Computed values

A C atom (in a molecule with no bond to the surface; bonded to 3 H and C; one of 6 alike) of intact adsorbed W(NtBu)2(NMe2)2 on α-cristobalite SiO2(101) slab terminated by 2.4 Me3SiO and 2.4 OH groups per nm² of surface (θ = 0.61 nm⁻²) was studied in PBEsol ΔSCF on r2SCAN+rVV10 geometries (remark: not checked against measurements; one of several forms of this termination), where its core-level C 1s binding-energy shift (relative to C bonded to 3 H and C in gaseous W(NtBu)2(NMe2)2) equals -0.66 eV.
A C atom (in C4H10AlO; bonded to 3 H and Al) of reacted AlMe2(OiPr) (split into C4H10AlClO (with Cl from the slab, with no bond to the surface) and CH3 (on Ge)) on dimerized (100) surface of Si0.5Ge0.5 with (2×1) periodicity and one chlorine atom adsorbed on each dimer atom (θ = 0.82 nm⁻²) was studied in r2SCAN ΔSCF on r2SCAN+rVV10 geometries (remark: not checked against measurements; one random arrangement of the alloy; other products may be lower), where its shift in C 1s binding energy from that of C bonded to 3 H and Al in dimethylaluminum isopropoxide (DMAI) vapor equals -0.48 eV, its initial-state part of the C 1s shift (relative to C bonded to 3 H and Al in gaseous AlMe2(OiPr)) equals 0.62 eV and its relaxation (final-state) contribution to the C 1s core-level shift relative to C bonded to 3 H and Al in gaseous (CH3)2AlOCH(CH3)2 equals -1.10 eV.
A C atom (in CH3O; bonded to 3 H and O) of reacted SiMe3(OMe) (split into C3H9Si (on O) and CH3O (on Zr)) on bare monoclinic ZrO2(-111) (coverage 0.75 per nm²) was studied in PBEsol ΔSCF on r2SCAN+rVV10 geometries (remark: not checked against measurements; other products may be lower), where its C 1s CLS relative to the C bound to 3 H and O in gas-phase SiMe3(OMe) equals -1.05 eV.
A C atom (in C2H6In; bonded to 3 H and In; C-In 2.17 Å) of the adsorbed product of the step O-H* + InMe3 → O-InMe2* + CH4 on (111) facet of Y2O3 in the bixbyite structure, hydroxylated to 3.1 bridging OH per nm² (θ = 0.52 nm⁻²) was studied in PBEsol ΔSCF on r2SCAN+rVV10 geometries (remark: not checked against measurements; the product may have lower forms), where its C 1s binding energy shift with respect to C bound to 3 H and one In in gaseous trimethylindium equals -1.69 eV.
Within RPBE ΔSCF on r2SCAN+rVV10 geometries, a C atom (bonded to H and 2 C, and to Cu of the surface; one of 5 alike) of intact adsorbed aniline on clean Cu(100) surface (θ = 0.99 nm⁻²) (remark: not checked against measurements) is found to have a core-level C 1s binding-energy shift (relative to C bonded to H and 2 C in gaseous aniline, a mean over 5 such atoms, after adding the adsorbate-free surface's work function) of -0.74 eV.
Within HSE06 ΔSCF on r2SCAN+rVV10 geometries, a C atom (bonded to 3 H and N; one of 8 alike) of intact adsorbed Hf(NMe2)4 on aminated m-HfO2(001) surface with bridging NH2 and bridging OH coverages of 3.8 and 3.8 nm⁻², respectively (θ = 0.95 nm⁻²) (remark: not checked against measurements; the surface is metastable, as it has a lower form; at best metastable, as a reacted form is lower) is found to have a C 1s binding-energy shift relative to gas-phase Hf(NMe2)4 (C bonded to 3 H and N), averaged over 8 atoms of this kind of -1.46 eV.
A C atom (in C4H10N; bonded to 2 H, N and C; one of 2 alike) of the adsorbed product of the step SiH2(NEt2)2 → SiH2(NEt2)* + NEt2* on clean (100)-oriented TiN surface (θ = 0.86 nm⁻²) was studied in RPBE ΔSCF on r2SCAN+rVV10 geometries (remark: not checked against measurements; the program warned about the relaxation's electronic state; the product may have lower forms; the hole is probably overscreened in this small cell), where its core-level C 1s binding-energy shift (relative to C bonded to 2 H, N and C in gaseous SiH2(NEt2)2, after adding the adsorbate-free surface's work function) equals -2.21 eV.
A C atom (in a molecule with no bond to the surface; bonded to 3 H and N; one of 4 alike) of intact adsorbed SiMe2(NMe2)2 on a-Si3N4 with 4.3 NH2 sites and 4.3 NH sites per nm² of surface (θ = 0.86 nm⁻²) was studied in PBEsol ΔSCF on r2SCAN+rVV10 geometries (remark: not checked against measurements; one small patch, and a learned potential made the glass; the surface is metastable, as it has a lower form), where its C 1s core-level shift with respect to C bound to 3 H and N in gaseous bis(dimethylamino)dimethylsilane equals -1.05 eV.
A C atom (in CH3; bonded to 3 H, and to Zn of the surface) of reacted InMe3 (split into C2H6In (on F and O) and CH3 (on Zn)) on fluorinated wurtzite ZnO(10-10), with 11.9 F per nm² (coverage 0.75 per nm²) was studied in PBEsol ΔSCF on r2SCAN+rVV10 geometries (remark: not checked against measurements; the surface is metastable, as it has a lower form; other products may be lower), where its C 1s binding energy shift with respect to C bound to 3 H and one In in gaseous trimethylindium equals 0.41 eV.
A C atom (bonded to 3 H and C) of intact adsorbed EtSH on bare alpha-Al2O3 (1-102) (θ = 0.82 nm⁻²) was studied in HSE06 ΔSCF on r2SCAN+rVV10 geometries (remark: not checked against measurements; at best metastable, as a reacted form is lower), where its C 1s BE shift referenced to C with 3 H and one C as bonded neighbours in ethanethiol vapour equals -0.32 eV.
Within RPBE ΔSCF on r2SCAN+rVV10 geometries, a C atom (bonded to 2 H and 2 C; one of 2 alike) of intact adsorbed butanal on Mo(110) with one threefold-site O atom per two top-layer Mo atoms (2×1 periodicity) (θ = 0.89 nm⁻²) (remark: not checked against measurements) is found to have a core-level C 1s binding-energy shift (relative to C bonded to 2 H and 2 C in gaseous butanal, a mean over 2 such atoms, after adding the adsorbate-free surface's work function) of -1.60 eV.
A C atom (in C8H13Pt; bonded to 3 C, and to N of the surface) of reacted Pt(MeCp)Me3 (split into C8H13Pt (on Ga and N) and CH3 (on Ga)) on clean (10-10)-oriented GaN surface (θ = 1.01 nm⁻²) was studied in PBEsol ΔSCF on r2SCAN+rVV10 geometries (remark: not checked against measurements; other products may be lower), where its core-level C 1s binding-energy shift (relative to C bonded to 3 C and Pt in gaseous Pt(MeCp)Me3) equals 0.95 eV.
A C atom (bonded to 3 H and C) of intact adsorbed BuNH2 on bare W(110) (coverage 0.88 per nm²) was studied in r2SCAN ΔSCF on r2SCAN+rVV10 geometries (remark: not checked against measurements; the hole is probably overscreened in this small cell), where its core-level C 1s binding-energy shift (relative to C bonded to 3 H and C in gaseous BuNH2, after adding the adsorbate-free surface's work function) equals -0.77 eV and its final-state (screening) part of the C 1s shift (relative to C bonded to 3 H and C in gaseous BuNH2, after adding the adsorbate-free surface's work function) equals -1.81 eV.
Within r2SCAN ΔSCF on r2SCAN+rVV10 geometries, a C atom (in C12H10Co2O6; bonded to O and Co; one of 4 alike) of reacted dicobalt hexacarbonyl tert-butylacetylene (rearranged) on bare Al(111) (coverage 0.91 per nm²) (remark: not checked against measurements; other products may be lower) is found to have a core-level C 1s binding-energy shift (relative to C bonded to O and Co in gaseous CCTBA, a mean over 6 such atoms, after adding the adsorbate-free surface's work function) of -2.63 eV, an initial-state part of the C 1s shift (relative to C bonded to O and Co in gaseous CCTBA, a mean over 6 such atoms, after adding the adsorbate-free surface's work function) of -0.39 eV and a final-state (screening) part of the C 1s shift (relative to C bonded to O and Co in gaseous CCTBA, a mean over 6 such atoms, after adding the adsorbate-free surface's work function) of -2.24 eV.
A C atom (in C2H5O; bonded to 2 H, O and C) of the adsorbed product of the step OH* + EtOH → OEt* + H2O on OH-terminated anatase TiO2(001) (4.7 terminal OH nm⁻²) (θ = 0.78 nm⁻²) was studied in r2SCAN ΔSCF on r2SCAN+rVV10 geometries (remark: not checked against measurements; the real surface's full reconstruction is left out; the product may have lower forms), where its ΔBE C 1s vs. C bonded to 2 H, O and C in EtOH(g) equals -0.64 eV, its initial-state part of the C 1s shift (relative to C bonded to 2 H, O and C in gaseous EtOH) equals 0.98 eV and its final-state (screening) part of the C 1s shift (relative to C bonded to 2 H, O and C in gaseous EtOH) equals -1.62 eV.
Within RPBE ΔSCF on r2SCAN+rVV10 geometries, a C atom (bonded to H, 2 C and Ni; one of 4 alike) of intact adsorbed NiCp2 on Ru(0001), with a quarter layer of O in hcp hollows (2×2) (coverage 0.99 per nm²) (remark: not checked against measurements; partly dissociated, with a bond stretched by over 18%) is found to have a XPS chemical shift of C 1s vs. C bonded to 4 H in CH4(g) (adsorbate-free surface work function added) of -2.21 eV.
A C atom (in C2H6N; bonded to 3 H and N; one of 4 alike) of the adsorbed product of the step Ti(NMe2)3* → Ti(NMe2)2* + NMe2* (earlier: Ti(NMe2)4 dissociates at its bond to NMe2) on bare Ir(111) (coverage 0.98 per nm²) was studied in r2SCAN ΔSCF on r2SCAN+rVV10 geometries (remark: not checked against measurements; the product may have lower forms), where its core-level C 1s binding-energy shift (relative to C bonded to 3 H and N in gaseous Ti(NMe2)4, a mean over 8 such atoms, after adding the adsorbate-free surface's work function) equals -0.43 eV, its initial-state part of the C 1s shift (relative to C bonded to 3 H and N in gaseous Ti(NMe2)4, a mean over 8 such atoms, after adding the adsorbate-free surface's work function) equals 1.96 eV and its final-state (screening) part of the C 1s shift (relative to C bonded to 3 H and N in gaseous Ti(NMe2)4, a mean over 8 such atoms, after adding the adsorbate-free surface's work function) equals -2.39 eV.
A C atom (in CH3; bonded to 3 H, and to Si of the surface) of reacted InMe3 (split into C2H6BrIn (with Br from the slab, with no bond to the surface) and CH3 (on Si)) on bromine-passivated Si(100)-2×1 surface with a single Br on every dimer atom (θ = 0.85 nm⁻²) was studied in r2SCAN ΔSCF on r2SCAN+rVV10 geometries (remark: not checked against measurements; other products may be lower), where its C 1s binding energy shift with respect to C bound to 3 H and one In in gaseous trimethylindium equals -0.82 eV, its ΔE_IS(C 1s) relative to C bonded to 3 H and In in gaseous InMe3 equals 0.83 eV and its ΔE_FS, final-state part of the C 1s CLS referenced to C bound to 3 H and In in gaseous In(CH3)3 equals -1.65 eV.